Computed values

tetragonal AlGaIn2N4 (#111), -1% isotropic strain within the (001) plane by r2SCAN meta-GGA -> total energy per atom referenced to zero strain 1.838 meV atom⁻¹, mean biaxial stress (tension positive) -2.151 GPa
gamma-CuTi, +1.2% isotropic strain within the (100) plane by PET-OMAD-S (machine-learned potential) -> total energy per atom referenced to zero strain 1.960 meV atom⁻¹, mean biaxial stress (tension positive) 1.797 GPa
rhombohedral NiCoIn2Sb2 (#160), +0.5% isotropic strain within the (10-10) plane by PET-OMat-S (machine-learned potential) -> total energy per atom referenced to zero strain 0.412 meV atom⁻¹, mean biaxial stress (tension positive) 0.661 GPa
A15 AuV3, +2.4% biaxial strain parallel to (001), zero out-of-plane strain by r2SCAN meta-GGA -> total energy per atom referenced to zero strain 23.83 meV atom⁻¹, mean biaxial stress (tension positive) 10.55 GPa
trigonal Zn5CdS4Se2 (#156), [0001]–[11-20] shear strain: +2.25% by DFT-LDA -> total energy per atom referenced to zero strain 0.829 meV atom⁻¹, shear stress 0.574 GPa
cubic zinc(II) sulfide, -1% strain applied along the [001] axis by Stillinger-Weber (force field) -> total energy per atom referenced to zero strain 0.328 meV atom⁻¹, uniaxial stress (tension positive) -0.533 GPa
rhombohedral Ga2In3P2Sb3 (#160), +1% strain applied along the [0001] axis by SevenNet-l3i5 (machine-learned potential) -> total energy per atom referenced to zero strain 0.561 meV atom⁻¹, uniaxial stress (tension positive) 0.608 GPa
triclinic Mo2W (#2), +3% biaxial strain parallel to (010), zero out-of-plane strain by PET-MAD-S 1.6 (machine-learned potential) -> total energy per atom referenced to zero strain 41.55 meV atom⁻¹, mean biaxial stress (tension positive) 13.62 GPa
K2Ag2ThS4 (C2/m), -1.6% uniaxial strain along [100] by DFT (PBEsol) -> total energy per atom referenced to zero strain 1.467 meV atom⁻¹, uniaxial stress (tension positive) -1.202 GPa
tetragonal AgAlSe2 (silver aluminum diselenide) (#115), -1.2% isotropic strain within the (001) plane by r2SCAN meta-GGA -> total energy per atom referenced to zero strain 1.549 meV atom⁻¹, mean biaxial stress (tension positive) -0.838 GPa
tetragonal Al2AsSb (#115), -1.2% isotropic strain within the (001) plane by rSCAN -> total energy per atom referenced to zero strain 2.497 meV atom⁻¹, mean biaxial stress (tension positive) -1.278 GPa
monoclinic SrAl4O7 (strontium dialuminate) (#15), +1% strain applied along the [010] axis by r2SCAN meta-GGA -> total energy per atom referenced to zero strain 0.685 meV atom⁻¹, uniaxial stress (tension positive) 1.685 GPa
tetragonal BaPbO3 (I4/mcm), +2% biaxial strain in the (100) plane, other dimensions held by r2SCAN meta-GGA -> total energy per atom referenced to zero strain 10.26 meV atom⁻¹, mean biaxial stress (tension positive) 4.932 GPa
tetragonal PtCs2F4Cl2 (#139), +2% strain applied along the [001] axis by WC -> total energy per atom referenced to zero strain 0.541 meV atom⁻¹, uniaxial stress (tension positive) 0.395 GPa
Ge13C (I-4m2), -1% biaxial strain in the (001) plane by HSE06 hybrid DFT -> total energy per atom referenced to zero strain 2.091 meV atom⁻¹, mean biaxial stress (tension positive) -1.604 GPa
tetragonal TiAg2BeS4 (#121), -3% uniaxial deformation along [100], cell otherwise fixed by r2SCAN+rVV10 -> total energy per atom referenced to zero strain 5.250 meV atom⁻¹, uniaxial stress (tension positive) -2.829 GPa